Calculated properties

Q: What does transition-state theory on optB88-vdW//r²SCAN+rVV10 (no better than guessing on published processes) give for the initial uptake of methylsilane with no inhibitor on bare Si(100), with buckled dimers (p(2×2)) versus amorphous Si3N4 with 4.3 NH2 and 4.3 NH per nm² (p_precursor = 10 Pa) (remark: r2SCAN+rVV10 missed its lab check on sticking probabilities; first steps on ideal surfaces, not a film's selectivity; one patch of a glass that a learned potential made; the limits are for a further step that takes 1 s or no time; the slab has a lower form; this approach missed its lab check on selectivity; uptake on bare Si may be too low)?
A: The lower limit of log10 of the uptake rate on bare Si over that on Si3N4 (600 °C) is 7.1 and the upper limit of log10 of the uptake rate on bare Si over that on Si3N4 (600 °C) is 8.3.